DFT results

## amorphous 1:3:6 indium-gallium-zinc oxide, Ga atom (with a share of the trapped electrons; neighbours O at 1.88, 1.88 and 1.93 Å; nearest metal Zn at 2.52 Å; 1.69 Å from the defect) at an O vacancy holding one H (charge -1; as H on metal; the missing O was bonded to 1 Ga and 3 Zn; nearest metals Zn at 1.5 Å, Ga at 1.7 Å, Zn at 2.0 Å, Zn at 2.3 Å and Ga at 3.4 Å)
DFT-r2SCAN results
remark: such values missed their lab check; a learned potential made the glass; metals trap two of the electrons, and in HSE06 such forms are almost never as stable as charge +1
quadrupole coupling C_Q of ⁷¹Ga: 15.3 MHz
field-gradient asymmetry η: 0.45

## CoAl in Pm-3m, under a constant hydrostatic pressure of 4 GPa, in tension along [111], other stresses relaxed, stress and strain counted from the hydrostatic state
DFT-r2SCAN results
remark: run without spin, though a magnetic state lies lower at the highest stress
true tensile stress (at 15% tensile strain): 32.6 GPa
true tensile stress (at 17.5% tensile strain): 34.3 GPa
true tensile stress (at 20% tensile strain): 35.4 GPa
true tensile stress (at 22.5% tensile strain): 36.0 GPa
true tensile stress (at 25% tensile strain): 36.3 GPa
true tensile stress (at 27.5% tensile strain): 36.3 GPa

## amorphous 1:4:1 indium-gallium-zinc oxide, O atom (of those within 4 Å) whose 1s level changes most at an O vacancy holding one H (charge +1)
r²SCAN ΔSCF results
remark: not checked against measurements; a learned potential made the glass; some sites include a lasting rearrangement of the glass
scatter (1σ) of the core-level O 1s binding-energy shift (over 24 sites): 0.47 eV

## corundum (Al2O3), Mg_Al center
DD-RSH-CAM results
remark: the carriers may be the host's own; a charge may not be stable; a further charge may be stable; this method missed its lab check
highest stable charge: 1 e